Crystal & Space group & Case & Functional & Remark & Result \\
\hline
tetragonal nickelous oxide & No. 87 & constrained to the SnO lattice & rev-vdW-DF2 & - & magnetization M 0.78 μB/atom \\
orthorhombic indium monoantimonide & No. 63 & -1% (100) biaxial strain & LAK & - & density of states within about 0.4 eV of the Fermi energy 0.362 states/eV per atom \\
orthorhombic Cd2 Ga4 Lu3 Ni2 & No. 59 & - & GGA-PBE & - & cell volume per atom 18.9 Å^3/atom \\
tetragonal Ba2 H1 P1 & No. 129 & - & HSE06 hybrid DFT & - & calculated E_gap 1.34 eV \\
monoclinic O4 Y1 Yb1 & No. 8 & - & HSE06 hybrid DFT & - & effective mass of electrons 1.01 m₀ \\
tetragonal Ca1 Cl8 Sr1 Zn2 & No. 82 & - & GGA-PBEsol & - & cell volume per atom 23.7 Å^3/atom \\
tetragonal Ni2 Pt1 Ti1 & No. 123 & - & N12-SX & doubtful: the average over energy may be far from the value at the Fermi level itself, and can even change the other way & density of states within about 0.2 eV of the Fermi energy 0.152 states/eV per atom \\
monoclinic C1 Mn2 O2 P2 & No. 12 & - & rev-vdW-DF2 & - & cell volume per atom 12.6 Å^3/atom \\